When Li4CuNBr2 [No. 71] is calculated with DFT (r2SCAN), the ΔE_f is -1.08 eV atom⁻¹. We ran MACE-MPA-0 (machine-learned potential) on the Hf-Co-Zn compound Hf6CoZn2 [No. 189] and found that its ΔE_f is -0.20 eV atom⁻¹. We ran MS0 on the V-W-Sn compound V4W4Sn [No. 44] (remark: doubtful: it includes the strain energy of another functional's geometry) and found that its ΔE_f is -0.01 eV atom⁻¹. When Zn3SiGe2P6 [No. 5] is calculated with r2SCAN-L (remark: doubtful: it includes the strain energy of another functional's geometry), the ΔE_f is -0.27 eV atom⁻¹. We ran MACE-MPA-0+D3(BJ) (machine-learned potential) on an ultrathin sheet of copper germanate (CuGeO3) [No. 12] (thickness 1 layer) (remark: not the ground state) and found that its ΔE_f is -1.24 eV atom⁻¹. When Sc3Au3ZnSn2 [Amm2] is calculated with optB88-vdW (remark: doubtful: it includes the strain energy of another functional's geometry), the ΔE_f is -0.62 eV atom⁻¹. We ran DFT (r2SCAN) on Mn3Fe4 [C2/m] (remark: doubtful) and found that its ΔE_f is 0.13 eV atom⁻¹. We ran AM05 on K4IBrCl2F4 [No. 38] (remark: doubtful: it includes the strain energy of another functional's geometry) and found that its ΔE_f is -1.81 eV atom⁻¹. When Rh4Ni [I4/mmm] is calculated with DFT-PBEsol, the ΔE_f is 0.03 eV atom⁻¹. We ran DFT (r2SCAN) on Ti5N (titanium nitride) [No. 15] and found that its ΔE_f is -0.72 eV atom⁻¹. When WMo2Ge6 [Immm] is calculated with DFT (r2SCAN), the ΔE_f is -0.02 eV atom⁻¹. We ran DFT (r2SCAN) on VMoP2 [P-3m1] and found that its ΔE_f is -0.79 eV atom⁻¹. When CoNiCu3 [R3m] is calculated with DFT (r2SCAN), the ΔE_f is 0.06 eV atom⁻¹. We ran DFT-PBEsol on the V-Cu compound VCu2 [No. 63] and found that its ΔE_f is 0.16 eV atom⁻¹. When BaSrScTiO6 [No. 216] is calculated with DFT-PBEsol, the ΔE_f is -3.07 eV atom⁻¹. As measured, CaO2 (I4/mmm) has a formation enthalpy of -661 kJ/mol (298 K). When CaO2 [Pa-3] is calculated with DFT (LDA) (remark: doubtful: it includes the strain energy of another functional's geometry), the ΔE_f is -2.25 eV atom⁻¹.